## MoSi2 (I4/mmm), interstitial H, most stable site, H next to 2 Si and 2 Mo
r2SCAN results
smallest ħω of the three localized H modes in a rigid host lattice: 124 meV
intermediate ħω of the three localized H modes in a rigid host lattice: 143 meV
highest of the three localised-mode energies of hydrogen (frozen host): 163 meV